Calculated properties

With DFT (r2SCAN), we obtain for Ce3O2N2Te (P-4m2) a net spin moment of 0.00 Bohr magnetons per atom.

With DFT (r2SCAN), we obtain for PbThSe (Cmcm) an E_form of -1.12 eV per atom.

Calculations on Mn4AlB4 (Immm) with DFT (r2SCAN) yield a V/N of 9.1 Å^3/atom.

With hybrid DFT (HSE06), we obtain for LiSbTeO6 (R3) a theoretical band gap of 3.22 eV.

Calculations on CsAsS2O8 (P1) with the Bethe-Salpeter equation (on r²SCAN's bands) yield a BSE binding energy of the lowest singlet exciton of 2.106 eV, an E(first bright exciton) − E(S1) of 329 meV, a total oscillator strength of the lowest bright exciton of 0.26 per nm³, a lowest bright exciton oscillator strength for optimally polarised light of 0.8 per nm³ and an exciton singlet–triplet splitting of 658.8 meV.

Calculations on Sb2SeI (P-3m1) with rev-vdW-DF2 yield a net spin moment of 0.00 Bohr magnetons per atom.

With hybrid DFT (HSE06), we obtain for CaHgB4O8 (P-1) an ε∞ of 2.72, a minimum optical phonon frequency at q = 0 of 41 1/cm and a maximum zone-center phonon frequency with LO-TO splitting of 1604 1/cm.

Calculations on K2TiS3 (Imm2) with GW (G0W0 from r²SCAN) yield a theoretical band gap of 3.03 eV.

With a switching path (energies and Berry phases in r²SCAN+U), we obtain for Bi2NiTiO6 (R3) an intrinsic coercive electric field Ec of 20.4 MV/cm.

Calculations on NaHf3N4 (R-3m) with DFT (r2SCAN) yield a minimum directional plasma frequency of 0.73 eV, a maximum plasma frequency over all directions of 4.10 eV, an rms Fermi velocity of 5.99 10⁵ m/s, a bulk resistivity times mean free path, ρ0λ of 26.0 10⁻¹⁶ Ω m², a ρ × λ (best axis) of 17.6 10⁻¹⁶ Ω m² and a ρ0λ along the worst transport axis of 550.9 10⁻¹⁶ Ω m².

Calculations on Zr5Ir3C (P63/mcm) with a learned potential, at 300 K with vibrations, on a structure that the potential relaxed and DFT didn't yield a V(300 K) from an ML potential including phonons of 17.28 Å^3/atom.

With PBEsol with the coupling to phonons, we obtain for Pt2ZnGe3 (P-4m2) a Sommerfeld coefficient of 5.90 mJ/(mol K²).

With r²SCAN+rVV10, we obtain for LuCo2SiC (Cmcm) a V/N of 12.3 Å^3/atom.

Calculations on BaTe6 (P4/mmm) with r²SCAN+rVV10 yield a ρ_calc of 5.79 g cm⁻³, an energy above the lowest-energy combination of other phases of 219 meV/atom, an energy of cohesion of 2.87 eV per atom and a N(EF) of 0.42 per eV per atom.

Calculations on Li3Pd (Fm-3m) with DFT (r2SCAN) yield a r2SCAN plasma frequency of 5.83 eV, a 300 K resistivity of 8-nm-wide square nanowires calculated with the r²SCAN functional of 27.1 uOhm cm, a phonon-limited resistivity at 77 K from the Ziman formula (r2SCAN) of 1.69 uOhm cm, a phonon-limited (1/ρ)(dρ/dT) at T = 300 K from r2SCAN of 0.38 % per K, a τ_Drude(300 K) of 13.4 fs and a maximum-to-minimum directional resistivity ratio from the r²SCAN functional of 1.

With PBEsol, quasi-harmonic to first order, we obtain for ScZrGaN (P63mc) a direction-averaged linear CTE at 300 K from PBEsol of 7.7 ppm/°C, a mean linear CTE (300–1000 K, PBEsol) of 8.5 ppm/°C and a PBEsol Grüneisen parameter γ at 300 K of 1.33.